Computed values

PBE0-D3(BJ)/SMD//B3LYP-D4 with no outer waters run on the aqueous half-reaction [VO2F3]²⁻ + H⁺ + e⁻ ⇌ [VOF3(OH)]²⁻ (remark: the same calculation in ωB97M-V/SMD missed its lab check; the method's mean absolute error on like measurements is 0.38 V) finished: standard reduction potential vs. SHE = 0.76 V
HSE06 on r²SCAN+rVV10 geometries run on 2L MgBr2 with parallel AbC BcA stacking, site letters run upward through the stack, cations lowercase and anions uppercase (remark: not checked against measurements) finished: theoretical bandgap = 5.92 eV
optB86b-vdW on r²SCAN geometries run on AlNi in #221, Os diffusion by exchange with a vacancy, from substitutional Os on the Al sublattice plus an Al vacancy, the most stable pair having Os on an Ni site (remark: not checked against measurements; a lower, disordered structure isn't counted; an upper bound; activation energies built on it missed their lab check) finished: barrier to long-range 3D migration = 1.94 eV, peak energy of the highest impurity–vacancy exchange step, measured from the most strongly bound impurity–vacancy pair = 1.25 eV
DFT (r2SCAN) run on Be interstitial in hydrogenated amorphous silicon nitride (a-SiN:H, 20 at.% H), EF at midgap (remark: not checked against measurements; the glass is a bond-switching model; no lower charge was tried; the guest binds to a flaw of the glass in some cells) finished: lowest-energy charge state = 0.00 e